Calculations on MgO$_{2}$H$_{2}$(O$_{2}$) (space group P2$_{1}$/c) with r2SCAN yield a ρ of 2.74 g/cm3, an energy above the lowest-energy combination of other phases of 291 meV per atom and a cohesive energy E$_{c}$ of 3.59 eV per atom.

Calculations on Ba2NiTcO6 (space group Fm-3m) with r2SCAN+U yield a ρ of 6.75 g/cm3 and a total DOS at the Fermi energy of 0.46 per eV per atom.

Calculations on KBiSe2 (space group R-3m) with PBE yield a ρ of 5.37 g/cm3, an energy above the lowest-energy combination of other phases of -55 meV per atom and a cohesive energy E$_{c}$ of 2.96 eV per atom.

Calculations on RaPtF$_{6}$ (space group R$\bar{3}$) with r2SCAN+rVV10 yield a ρ of 7.64 g/cm3 and a cohesive energy E$_{c}$ of 4.33 eV per atom.

With r2SCAN, we obtain for TlTaF$_{6}$ (space group P312) a ρ of 5.10 g/cm3 and a cohesive energy E$_{c}$ of 5.09 eV per atom.

Calculations on Hf$_{2}$Ir$_{5}$Cu (space group I4/mmm) with PBE yield a ρ of 18.56 g/cm3, a cohesive energy E$_{c}$ of 7.29 eV per atom and a total DOS at the Fermi energy of 0.88 per eV per atom.

Calculations on MnCrSi$_{2}$N$_{4}$ (space group P2$_{1}$) with r2SCAN+rVV10 yield a ρ of 4.32 g/cm3, an energy above the lowest-energy combination of other phases of 116 meV per atom and a cohesive energy E$_{c}$ of 5.49 eV per atom.

Experimentally, Na2UF6 (α, cubic fluorite, Fm-3m) has a density of 5.08 g/cm³ (X-ray diffraction). Calculations on Na2UF6 (space group P-3) with r2SCAN+U yield a ρ of 5.75 g/cm3.

Calculations on Cs6MgSi8 (space group Pa-3) with r2SCAN yield a ρ of 2.79 g/cm3, an energy above the lowest-energy combination of other phases of 14 meV per atom and a cohesive energy E$_{c}$ of 3.02 eV per atom.

With r2SCAN+U+rVV10, we obtain for PtV$_{2}$Br$_{6}$ (space group P$\bar{3}$1m) a ρ of 5.60 g/cm3 and an energy above the lowest-energy combination of other phases of 121 meV per atom.

Calculations on Pd$_{3}$Te$_{4}$ (space group R$\bar{3}$m) with vdW-DF-cx yield a ρ of 8.58 g/cm3 and a total DOS at the Fermi energy of 0.40 per eV per atom.

When BeF2 (amorphous) is measured, the density is 1.986 g/cm³ (298 K). When BeF2 (phase not stated) is measured, the cohesive energy is 5.13 eV per atom (heats of formation). With r2SCAN, we obtain for rutile-type BeF2 (space group P42/mnm) a ρ of 3.46 g/cm3 and a cohesive energy E$_{c}$ of 5.09 eV per atom.